First-principles data

Crystal  Symmetry  System  Theory  Remark  Result  lab value
ZrTiO$_{4}$  #65  -2.4% biaxial strain in the (100) plane  SevenNet-0+D3(BJ) (machine-learned potential)  -  ΔE vs. the undeformed cell 20.98 meV/atom; average in-plane normal stress (+ tensile, − compressive) -12.41 GPa  -
2H-WSe$_{2}$  -  -3.6% uniaxial strain along [0001], other dimensions held  GFN1-xTB (tight binding)  -  ΔE vs. the undeformed cell 7.509 meV/atom; axial stress under uniaxial loading (tensile positive) -4.057 GPa  -
BaMoSe$_{4}$  #88  -  GGA-PBEsol  without LO-TO splitting  highest phonon wavenumber at q = 0 (without LO–TO splitting) 353 cm⁻¹  -
Sn$_{2}$Si$_{3}$C$_{5}$  #160  -  MACE-MPA-0 (machine-learned potential)  -  lowest ω$_{opt}$(Γ) (< 0 if imaginary) 70.09 cm⁻¹  -
MgCd3O4  Pmm2  at 10 GPa  GGA-PBEsol  -  mass density 7.608 g/cm^3; mean NN distance 2.186 Å; mean bond length between the Cd site and its 4 nearest neighbours 2.261 Å  -
CoAg$_{2}$Al$_{2}$  #166  spins ferromagnetic  LDA  -  net magnetization 0.08 μB/atom  -
Bi$_{2}$GaSbTe$_{6}$  -  free-standing 2D crystal  r²SCAN  doubtful  E$_{vac}$ − E$_{CBM}$ 4.75 eV  -
TiO$_{2}$  #181  -3% biaxial strain in the (0001) plane, other dimensions held  GGA-PBE  -  calculated electronic band gap 3.69 eV  unstrained TiO2 (phase not stated): band gap = 3.05 eV (above 800 K)
Sr$_{3}$Co$_{4}$Al$_{4}$  #217  -  GGA-PBE  -  net magnetization 0.08 μB/atom  -
InGaSbAs  #156  -  RPBE+D3  doubtful: it includes the strain energy of another functional's geometry  ΔH$_{f}$ -0.12 eV atom⁻¹  -
Ti$_{3}$Ni$_{3}$GeSi$_{2}$  #189  at 12 GPa  LDA  -  DOS near E$_{F}$ (about ±0.2 eV) 0.599 states/eV per atom  -
ZrSiC2  Pm  -  PET-OMat-S (machine-learned potential)  without LO-TO splitting  highest phonon wavenumber at q = 0 (without LO–TO splitting) 881 cm⁻¹  -
In$_{2}$GaSb$_{2}$As  #156  -  SevenNet-0 (machine-learned potential)  -  mean atomic volume 32.1 Å³ per atom  -
Li2ZrSeO6  R3  -  r²SCAN  -  mean atomic volume 9.9 Å³ per atom  -
CuRhAl  #156  -  RPBE  -  DOS near E$_{F}$ (about ±0.2 eV) 0.458 states/eV per atom; average Fermi velocity 5.578 10⁵ m/s  -
ScSi2TaO8  I-4m2  +1.5% biaxial strain in the (110) plane, other dimensions held  MACE-MPA-0 (machine-learned potential)  -  ΔE vs. the undeformed cell 7.371 meV/atom; average in-plane normal stress (+ tensile, − compressive) 7.090 GPa  -